{"formula": "NbW2B6", "sg": "R-3m, rhombohedral", "xc": "HISS", "remark": "doubtful: the cell and its end members may not have kept one structure", "ΔE_mix vs. P6/mmm NbB2 and P6/mmm WB2 [meV/atom]": -30.25}